Crystal	Symmetry	System	Functional	Remark	Mean initial-state Mg 2p binding energy shift of 9 atoms at 3.0 Å from the defect centre, relative to the pristine crystal [eV]
cubic MgO	Fm-3m	Os_Mg, q = 0	r²SCAN	such values missed their lab check, which had only other elements; the frozen core may make Mg's shifts 10 to 20% too large	0.06